DFT results

With HISS, we obtain for a (10-10) slab of Zn2Al7 [P-31m] (12.7 Å thick film) a WF of 4.2 eV.
Calculations on a (110) slab of Sc3Pd2 [P4/mmm] (9.2 Å thick film) with hybrid DFT (HSE06) yield a WF of 3.4 eV.
With HISS, we obtain for a (10-10) slab of Sc4RhPd2Ga [R-3m] (6.7 Å thick film) a WF of 3.4 eV.
Calculations on a (111) slab of Rh6Al2B [Fm-3m] (13.5 Å thick film) with r2SCAN+SOC yield a WF of 4.9 eV.